Simulation summary

EtSH adsorbed on bare Si(111), with adatoms and rest atoms (2×2), intact molecule, surface coverage 0.65 nm^-2
functional: r²SCAN+rVV10
remark: at best metastable, as a reacted form is lower in r2SCAN+rVV10
energy cost of deforming the surface to its adsorbed geometry: 0.06 eV
molecular deformation energy on adsorption: 0.04 eV
interaction energy (E<sub>int</sub>) of the distorted fragments, adsorbate and surface: -0.88 eV
ΔE<sub>c</sub>,nl on adsorption (nonlocal dispersion term): -0.21 eV

SiMe4 adsorbed on amorphous HfO2 with 6.7 F per nm², intact molecule, surface coverage 0.84 nm^-2
functional: r²SCAN+rVV10
remark: one small patch, and a learned potential made the glass; the surface is metastable, as it has a lower form
energy cost of deforming the surface to its adsorbed geometry: 0.07 eV
molecular deformation energy on adsorption: 0.04 eV
interaction energy (E<sub>int</sub>) of the distorted fragments, adsorbate and surface: -0.78 eV
ΔE<sub>c</sub>,nl on adsorption (nonlocal dispersion term): -0.38 eV